First-principles data

Zn-doped Al₀.₇₅Sc₀.₂₅N in the planar-constrained layered hexagonal phase (6.25% cation substitution, compensating vacancies at 2.08% of N sites) (fully relaxed Al₃₃Sc₁₂Zn₃N₄₇ supercell, one special quasi-random structure) was studied in r²SCAN+rVV10, where its Al effective coordination number equals 4.5, its average length of bonds to Al equals 1.965 Å, its Sc effective coordination number equals 4.8, its average length of bonds to Sc equals 2.101 Å, its Zn effective coordination number equals 4.1 and its average length of bonds to Zn equals 2.054 Å.
Within r²SCAN, interstitial Ni in Ni2Al3 (P-3m1) (remark: not checked against measurements) is found to have an effective formation energy at 300 °C and exact stoichiometry of 0.57 eV.
Within r²SCAN, an O atom (bonded to 3 In; to 4 In without the defect; 3.12 Å from the defect) at interstitial H (charge -1; as H on metal; nearest metals In at 1.7 Å, Ga at 2.3 Å, In at 3.0 Å, Ga at 3.2 Å and Ga at 3.2 Å) in amorphous In-Ga oxide (In:Ga = 3:1) (remark: not checked against measurements; a learned potential made the glass; the structure isn't a minimum in HSE06; usually not the lowest form at this charge; includes a lasting rearrangement of the glass; without the cell's charged background, about 0.2 eV higher per unit of positive charge; with the core hole its sign may differ) is found to have an initial-state O 1s core-level binding energy shift relative to the O average in the defect-free film of -0.21 eV and an initial-state oxygen 1s core-electron binding energy minus that of the same atom without the defect of -0.39 eV.
the dissociation step *CH₃C(C)(CH₃)NH₂ → *CH₃C(C)CH₃ + *NH₂ on the (111) facet of Ni was studied in rev-vdW-DF2 (remark: not checked against measurements), where its reaction energy with each species adsorbed separately equals -0.17 eV.